| crystal | space group | case | functional | remark | result |
|---|---|---|---|---|---|
| NbSSe | - | sheet, +2% biaxial strain in its plane | DFT-PBEsol | doubtful | work function 5.92 eV |
| Hg2SeTe | P3m1 | +1.2% uniaxial strain along [11-20] | DFT-PBEsol | - | lattice constant a 4.469 Å; lattice constant c 7.319 Å; density 7.901 g/cm³; mean distance to the nearest neighbour 2.702 Å; shortest distance from Te to its first shell of neighbours 2.793 Å; longest distance from Te to its first shell of neighbours 2.833 Å |